{"compound": "silicon", "system": "N–C defect pair (N_i–C_Si), charge state -1, Cs symmetry", "method": "HSE06 at r²SCAN's lattice", "mean distance from N to 2 Si neighbours (for the defect's N, 64-site cell, one k-point) [Å]": 1.630, "mean distance from C to 4 Si neighbours (for the defect's C, 64-site cell, one k-point) [Å]": 1.987}